DFT results

r²SCAN+rVV10 run on hydroxylated α-cristobalite SiO2(101) (single silanols, 4.9 OH/nm²), band of the Si-O stretch of OH bonded to Si (the lower in wavenumber of 2 such; one mode per cell) at the reacting site after the step O-Ru(EtCp)* + N2H4 → O-Ru(NHNH2)* + EtCpH (earlier: Ru(EtCp)(dmpd) binds at O-H and loses dmpd as Hdmpd; dmpd = 2,4-dimethylpentadienyl), 1.6 nm² cell (remark: such values missed their lab check in r2SCAN+rVV10; the product may have lower forms) finished: harmonic wavenumber = 921 cm-1, harmonic wavenumber with D in place of H = 921 cm-1